Calculated properties

With hybrid DFT (HSE06), we obtain for a substitutional Bi impurity at the Te site (Bi_Te) (6-fold site) in La₂Te₃MoO₁₂ (Pnma, #62) (1 in 12) a ΔE_sub of 1.41 eV.
Calculations on a (101̄0)-oriented surface of CoSb₂O₆ (P3̄1m, #162) (9.0 Å film) with DFT (r2SCAN) (remark: not the ground state) yield a net magnetization of 0.33 μ_B/atom.
With hybrid DFT (HSE06), we obtain for a substitutional Ga impurity at the C site (Ga_C) (site 1 of 2) in K₃ReC₄N₄O₂ (P1̄, #2) (1 in 8) an a of 6.627 Å, a cell length b of 7.291 Å, a lattice parameter c of 7.579 Å, a d_avg (doped site to nearest atom) of 1.779 Å and a relative variation of the volume per atom of 4.874 %.
With r²SCAN+SOC, we obtain for Ba₄Bi₂S (I4/mmm, #139) an electron effective mass of 0.27 m_0.
Calculations on a substitutional Li impurity at the Mg site (Li_Mg) (site 1 of 2) in CaMg₆Y (P4/mmm, #123) (1 in 24) with hybrid DFT (HSE06) yield a DOS near E_F (about ±0.4 eV) of 0.551 states/eV per atom.
With hybrid DFT (HSE06), we obtain for a (112̄0)-oriented surface of BaAgZn₂ (R3m, #160) (11.2 Å film) a calculated band gap E_g of 0.00 eV.
With HSEsol, we obtain for Zr₃Ti₃Ta₂N₂ (Fmmm, #69) a calculated band gap E_g of 0.00 eV.
With SevenNet-0 (machine-learned potential), we obtain for Lu substituting for Y in YZnGa2 (P4/mmm) (1 in 8) a ΔE_sub of 0.13 eV.
Calculations on a (0001)-oriented surface of Cu₃Al (P6₃/mmc, #194) (8.4 Å film) with hybrid DFT (HSE06) (remark: doubtful: it includes the strain energy of another functional's geometry) yield a surface energy of 1.34 J m-2.
With DFT (r2SCAN), we obtain for a neutral Fe-on-In antisite in FeIn2O4 (I41/amd) (28-atom cell) a spin polarisation in the vicinity of the Fermi level of -94.46 %, a cell spin magnetic moment of 21.14 Bohr magnetons and a largest atomic spin magnetic moment of 3.741 Bohr magnetons.
Calculations on Ca₂Pd₂Al₄SiGe (Amm2, #38) with hybrid DFT (HSE06) yield a volume of 18.8 Å3/atom.
With rev-vdW-DF2, we obtain for Au substituting for Ta (site 1 of 2) in 6R-TaS2 (R3m) (1 in 8) a DOS near E_F (about ±0.4 eV) of 0.516 states/eV per atom.
Calculations on a neutral vacant Se site (Va_Se) (site 1 of 2) in La₄SSe₅ (Immm, #71) (30-atom cell) with hybrid DFT (HSE06) (remark: doubtful: the moment doesn't fit the electron count, so bands are partly filled on this k-mesh) yield a calculated widest DOS gap near the Fermi level E_F of 1.308 eV, a calculated HOMO-LUMO energy gap ΔE_HL of 0.000 eV, a cell spin magnetic moment of 1 Bohr magnetons and a largest atomic spin magnetic moment of 0.060 Bohr magnetons.
Calculations on a substitutional Ba impurity at the Ca site (Ba_Ca) in SrCaO₄ (C2, #5) (1 in 9) with HISS yield a calculated widest DOS gap near the Fermi level E_F of 6.257 eV and a calculated HOMO-LUMO energy gap ΔE_HL of 6.257 eV.
With hybrid DFT (HSE06), we obtain for a neutral vacant K site (Va_K) in elpasolite-type K₂LiFeF₆ (30-atom cell) (remark: doubtful: the run may have ended in a false, metastable or unconverged electronic or spin state) a calculated widest DOS gap near the Fermi level E_F of 3.437 eV, a calculated HOMO-LUMO energy gap ΔE_HL of 0.000 eV and a largest atomic spin magnetic moment of 4.252 Bohr magnetons.
With DFT (PBEsol), we obtain for a (110)-oriented surface of V₄WIr₅ (P4/mmm, #123) (7.7 Å film) a surface energy of 3.51 J m-2.